DFT results

HfS<sub>3</sub> (space group P2<sub>1</sub>/m, no. 11), at 300 K by r²SCAN+rVV10 => median heat-carrier MFP 97 nm, median group velocity of heat-carrying phonons 2.5 km/s, median phonon scattering time for heat-carrying modes 31 ps
Cd<sub>3</sub>BeTe<sub>4</sub> (space group P-43m, no. 215) by r²SCAN+rVV10 => phonon cut-off frequency ν<sub>max</sub> 406 cm^-1, highest long-wavelength LO phonon frequency ω<sub>LO</sub> 406 cm^-1, centroid of the phonon DOS 139 cm^-1, Debye temperature θ<sub>D</sub> from the average phonon frequency 267 K, largest gap in the phonon spectrum 213 cm^-1, energy of zero-point lattice vibrations 25.9 meV/atom
ScGaAl<sub>2</sub>O<sub>6</sub> (space group C2/c, no. 15), at 300 K by r2SCAN => κ<sub>ph</sub> 9.0 W/m·K, isotopically pure lattice thermal conductivity 9.0 W/m·K, κ<sub>ph</sub> with boundary scattering for 100 nm grains 5.3 W/m·K, thermal diffusivity α (lattice only) 3.3 mm²/s, isochoric volumetric heat capacity 2.71 MJ/(m³ K), anharmonic phonon linewidth as a percentage of phonon frequency (weighted by heat capacity) 1.6
AuInO2 (space group R-3m) by HSE06 + SOC => Seebeck coefficient at zero doping and T = 600 K -142 μV K⁻¹, Seebeck coefficient at zero doping and T = 900 K -109 μV K⁻¹